With LDA, we obtain for orthorhombic BaCaCdAs2 in Cmc2_1 a me* of 0.10 m₀.
Calculations on rhombohedral BiZnAsO in R-3m with HSE yield a me* of 0.19 m₀.